H-phase MoTe2 monolayer supported on a polar CuBiP2S6 monolayer, √3×√3 on 1×1 cells, rotated by 30°, the polar layer strained to fit, the polar layer's dipole towards H-MoTe2, which lies on its side with the Cu / optB86b-vdW (remark: not checked against measurements; sensitive to the choice of valence shells) / interlayer binding energy 23.34 meV/Å² / interlayer spacing between the facing atomic planes 3.310 Å
elementary step CH3N(CH3)CH2CHN(CH3)CH3* → CH3N(CH3)CH2CH* + N(CH3)2* on CoSi2(110) with mixed Co/Si termination / harmonic transition-state theory on optB88-vdW//rev-vdW-DF2 (remark: the same calculation in rev-vdW-DF2 missed its lab check on barriers) / log10 of the forward rate constant in s⁻¹ (200 °C) 5.0 / log10 of the forward rate constant in s⁻¹ (300 °C) 6.6 / log10 of the forward rate constant in s⁻¹ (400 °C) 7.7 / log10 of the backward rate constant in s⁻¹ (300 °C, per site at unit coverages) -2.2
gaseous HCOCl, name: formyl chloride / binary-encounter-Bethe (BEB) theory on G0W0 levels//ωB97X-D3(BJ) (remark: not checked against measurements) / total electron-impact ionization cross section at 12 eV 0.0119 Å² / total electron-impact ionization cross section at 15 eV 0.613 Å² / total electron-impact ionization cross section at 20 eV 1.94 Å² / total electron-impact ionization cross section at 30 eV 4.14 Å² / total electron-impact ionization cross section at 50 eV 6.14 Å² / total electron-impact ionization cross section at 70 eV 6.68 Å²
pristine aluminum (111) substrate, N atom (in N2, which has no bond to the surface; bonded to N; one of 2 alike) of reacted N2O (split into N2 (with no bond to the surface) and O (on Al)), coverage 0.91 per nm² / PBEsol ΔSCF on r²SCAN+rVV10 geometries (remark: not checked against measurements; other products may be lower; a charge-transfer final state, so the main line may lie higher) / core-level N 1s binding-energy shift (relative to N bonded to N in gaseous N2O, after adding the adsorbate-free surface's work function) -3.88 eV
Si(110):H (1 H per top Si), etch step (*Si)(*SiH)2SiF + HF(g) + H2O(g) → (*Si)(*SiH)SiF2 + *SiH2 + H2O(g) (HF breaking the Si-Si chain bond, with H2O as the proton's relay), 1.25 nm² cell / transition-state theory on r²SCAN+rVV10 (remark: this method missed its lab check on barriers; a lower path may exist) / log10 of the rate constant of crossing the barrier in s⁻¹ (from the adsorbed state, 25 °C) -16.5 / log10 of the rate constant of crossing the barrier in s⁻¹ (from the adsorbed state, 250 °C) -4.7 / log10 of the rate constant of crossing the barrier in s⁻¹ (from the adsorbed state, 600 °C) 1.6
H interstitial in 4:1:1 (In:Ga:Sn) amorphous In-Ga-Sn oxide, charge +1, as a hydroxyl whose O is bonded to Ga at 2.03 Å, In at 2.11 Å, In at 2.19 Å, with the next O 1.66 Å from H / DFT-r2SCAN (remark: a learned potential made the glass; this method's wavenumbers just missed their lab check) / harmonic O-H stretch wavenumber 3094 cm-1 / O-H bond length 0.994 Å / Bader charge of H 0.63 e
gas-phase ligand-exchange reaction InH(CH3)2 + SiH4 → InH2(CH3) + SiH3CH3 / transition-state theory with Eckart tunneling on PBE0-D3(BJ)//ωB97X-D3(BJ) (remark: not checked against measurements) / log10 of the rate constant in cm³ molecule⁻¹ s⁻¹ (100 °C, high-pressure limit) -30.0 / log10 of the rate constant in cm³ molecule⁻¹ s⁻¹ (200 °C, high-pressure limit) -26.5 / log10 of the rate constant in cm³ molecule⁻¹ s⁻¹ (300 °C, high-pressure limit) -24.2 / log10 of the rate constant in cm³ molecule⁻¹ s⁻¹ (400 °C, high-pressure limit) -22.5
amorphous In-Ga-Zn oxide (In:Ga:Zn = 1:3:6), O atom (bonded to 2 Ga and 1 Zn at 1.82 to 2.10 Å), defect-free, quenched sample 5 / LAK on r²SCAN geometries (remark: such values missed their lab check; a learned potential made the glass) / quadrupole coupling C_Q of ¹⁷O 5.79 MHz
a Si dangling bond (backed by two Si and one O) with added OH near the interface of HfSiO4 on Si(001), 0.6 Å into the Si from interface 2, the lower (001) face of Si against HfSiO4 / DFT-r2SCAN (remark: one site in one model; this method missed its lab check) / O-H bond length (charge state 0) 0.973 Å / harmonic O-H stretch wavenumber (charge state 0) 3501 cm-1 / anharmonic O-H stretch wavenumber (charge state 0) 3228 cm-1 / harmonic O-D stretch wavenumber (charge state 0) 2549 cm-1 / anharmonic O-D stretch wavenumber (charge state 0) 2404 cm-1
uncoated θ-TaN(0001) whose outermost layer is Ta, ordered monolayer of the amine C10H6F17N (R-NH2 → RNH2*, R = 1H,1H,2H,2H-perfluorodecyl), 2.69 molecules per nm², 1 per cell / r²SCAN+rVV10 on rev-vdW-DF2 geometries (remark: this kind of calculation missed its lab check; such changes were mostly too negative) / change in work function on coating -1.41 eV
the reaction H2* → 2 H* on Al-terminated γ-TiAl(110) precovered with 10.2 CH3 per nm², 1.37 nm² cell / harmonic transition-state theory on r²SCAN+rVV10//rev-vdW-DF2 (remark: the same calculation in rev-vdW-DF2 missed its lab check on clean surfaces' barriers; the surface itself rearranges; the layer rearranges into a lower form than its reference; the layer has a lower arrangement that the search missed; counts from the reactant's rearranged layer; may include a further rebuilding of the surface; the slab's lower magnetic state isn't used) / log10 of the forward rate constant in s⁻¹ (200 °C) -2.1 / log10 of the forward rate constant in s⁻¹ (300 °C) 0.0 / log10 of the forward rate constant in s⁻¹ (400 °C) 1.5 / log10 of the backward rate constant in s⁻¹ (300 °C, per site at unit coverages) -11.4
α-aluminium oxide, Hf_Al–H_i center, charge -1, spin 1/2, about C1 symmetry, nucleus: Al with 6 O at 1.84 to 2.00 Å, 3.45 Å from the atom with the most spin / DD-PBE0 on HSE06 geometries (remark: the isotropic part lacks core polarization) / isotropic ²⁷Al hyperfine coupling a 12.4 MHz / axial ²⁷Al hyperfine coupling b (A∥ = a + 2b) 0.69 MHz
α-cristobalite SiO2(101) with 4.9 single silanols per nm², C atom (in C9H17N2O3Ti; bonded to H, 2 C and Ti) of the adsorbed product of the step O-Ti(C5H5)(NMe2)2* + O3 → O-Ti(NMe2)2(C5H5O3)* (earlier: TiCp(NMe2)3 binds at O-H and loses NMe2 as HNMe2), coverage 0.61 per nm² / HSE06 ΔSCF on r²SCAN+rVV10 geometries (remark: not checked against measurements; the product may have lower forms) / core-level C 1s binding-energy shift (relative to C bonded to H, 2 C and Ti in gaseous TiCp(NMe2)3) -0.31 eV
amorphous In-Ga-O with In:Ga = 1:1, O atom (neighbours In at 2.01 Å (which has 6 O), Ga at 2.02 Å (5 O), In at 2.26 Å (7 O), In at 2.29 Å (6 O)), defect-free, quenched sample 8, 1 eV broadening, energy scale calibrated to ZnO's measured peak / r²SCAN with a full core hole (remark: such values missed their lab check; a learned potential made the glass) / onset of the O K-edge absorption (where the cross-section reaches 0.25 Mb) 531.63 eV / centroid of the O K-edge absorption (over 528 to 548 eV) 538.65 eV / peak energy of the O K-edge absorption (1st of 4 peaks) 533.4 eV / peak energy of the O K-edge absorption (2nd of 4 peaks) 536.1 eV / peak energy of the O K-edge absorption (3rd of 4 peaks) 539.3 eV / peak energy of the O K-edge absorption (4th of 4 peaks) 541.6 eV
rutile SnO2(110) bearing terminal and bridging OH at 4.7 and 4.7 nm⁻² respectively, adsorbed product of the step O-H* + O-GaMe2* → (O)2GaMe* + CH4 (earlier: GaMe3 binds at O-H and loses Me as CH4), coverage 0.78 per nm² / r²SCAN on r²SCAN+rVV10 geometries (remark: the product may have lower forms) / shift of the vacuum level by the adsorbate (relative to the adsorbate-free surface) -0.24 eV
bond-breaking step MoO2I2* → MoO2I* + iodine adatom on molybdenum (321) with a preadsorbed NH density of 12.6 nm⁻², 1.11 nm² cell / harmonic transition-state theory on rev-vdW-DF2 (remark: this method missed its lab check on clean surfaces' barriers; may be too fast, as any rise to the separated fragments isn't counted) / log10 of the reaction probability per collision from the gas (300 °C, if the layer doesn't block it) 0.0